Q: What does r2SCAN give for La2Pd4InSn [P-3m1]?
A: The formation energy is -0.86 eV/atom.